Simulation summary

At the ADP (force field) level, fcc Cr shows a total energy with respect to the body-centered cubic phase of 86.17 meV atom⁻¹.
At the LAK level, Xe (space group No. 194) (remark: doubtful: it includes the strain energy of another functional's geometry) shows a total energy with respect to the body-centered cubic phase of -8.51 meV atom⁻¹.
At the hybrid DFT (HSE06) level, Mo (space group P63/mmc) (remark: doubtful: it includes the strain energy of another functional's geometry) shows a total energy with respect to the body-centered cubic phase of 564.2 meV atom⁻¹.
According to EAM (force field), hcp Pd has a total energy with respect to the body-centered cubic phase of -22.80 meV atom⁻¹.